DFT results

La2Y2O4TeSe (Amm2, #38), ε_biax = -2% in the (001) plane; optB88-vdW; theoretical bandgap 2.2 eV
MgBe2ZnS4 (P-42m, #111); r²SCAN; formation energy per atom -1.2 eV/atom
Ca2Cu3Si (R-3m, #166); HISS; density of electronic states g(E) within roughly 0.2 eV on either side of the Fermi level 0.351 states/eV per atom
Sr2PtAl (R3m, #160); HISS; theoretical bandgap 0.0 eV
Si2GeSn (P3m1, #156); HSE06; theoretical bandgap 0.4 eV
CaCo2SiSb (I4mm, #107), under biaxial strain of +2.4% in the (001) plane, other dimensions fixed; rMS-RPBEl; density of electronic states g(E) within roughly 0.2 eV on either side of the Fermi level 0.665 states/eV per atom
Nb3CoMo4 (P4/mmm, #123); r²SCAN; mean atomic volume 16 A^3/atom
V2WMo (Fm-3m), at 3 GPa; HSEsol; mean atomic volume 14 A^3/atom